Q: What does SOGGA give for a (11-20)-oriented surface of Ru3Rh3Co in R3m (d_slab = 4.0 Å)?
A: The electronic density of states near the Fermi level (within about 0.2 eV) is 1.517 states/eV per atom, the spin polarization near the Fermi level is -2.08 % and the largest atomic spin magnetic moment is 1.942 μB.

Task: estimate the HSE06 result for the (010) surface of CoCu2Al in C2/m (6.7 Å film).
Answer: electronic density of states near the Fermi level (within about 0.2 eV) 0.272 states/eV per atom, spin polarization near the Fermi level 1.64 % and largest atomic spin magnetic moment 1.875 μB

Q: What does HSE06+D3(BJ) give for PtTeSe4 in C2/m?
A: The computed E_g is 0.0 eV.

Q: What does r2SCAN+rVV10 give for the (100) surface of Na2CrO4 in I-42m (8.3 Å film)?
A: The electron affinity χ is 4.2 eV.